First-principles data

We ran DFT-r2SCAN on cryolite-type K3ErF6 (P2_1/c, no. 14) and found that its formation energy is -3.6 eV atom⁻¹. When KNaBi2Ti4O12 (Amm2) is calculated with DFT-r2SCAN, the formation energy is -2.7 eV atom⁻¹. When BeIn2GeN4 (Pmn2_1, no. 31) is calculated with r²SCAN+rVV10, the formation energy is -0.4 eV atom⁻¹. We ran DFT-r2SCAN on Mg4Pd7Ga6 (Im-3m, no. 229) and found that its formation energy is -0.6 eV atom⁻¹. When thortveitite-type YPS is calculated with r²SCAN0, the formation energy is -3.6 eV atom⁻¹. When YZrIn6 (P4/mmm, no. 123) is calculated with DFT-r2SCAN, the formation energy is -0.4 eV atom⁻¹. We ran DFT-r2SCAN on Ta3Ir4Al (P4/mmm) and found that its formation energy is -0.8 eV atom⁻¹. When VP2O7 (P2_1, no. 4) is calculated with r²SCAN+U, the formation energy is -2.5 eV atom⁻¹. When ZnNiGeO4 (P4_122, no. 91) is calculated with DFT-HSE06, the formation energy is -1.7 eV atom⁻¹. We ran r²SCAN+rVV10 on indium orthoniobate (InNbO4) (P2/c, no. 13) and found that its formation energy is -2.6 eV atom⁻¹. We ran DFT-r2SCAN on Na2AgSb (Cmcm, no. 63) and found that its formation energy is -0.5 eV atom⁻¹. When GdRu2B2 (Fddd, no. 70) is calculated with DFT-r2SCAN, the formation energy is -0.6 eV atom⁻¹. When Ir2AsO6 (C2/m, no. 12) is calculated with r²SCAN+rVV10, the formation energy is -0.8 eV atom⁻¹. When SrCa2CdO4 (Cmmm, no. 65) is calculated with r²SCAN+rVV10, the formation energy is -2.7 eV atom⁻¹. We ran DFT-r2SCAN on ordered Ge0.25Si0.75O2 (P3_221, no. 154) and found that its formation energy is -2.7 eV atom⁻¹. When Ba4Pd3 (C2/m, no. 12) is calculated with DFT-r2SCAN, the formation energy is -0.5 eV atom⁻¹.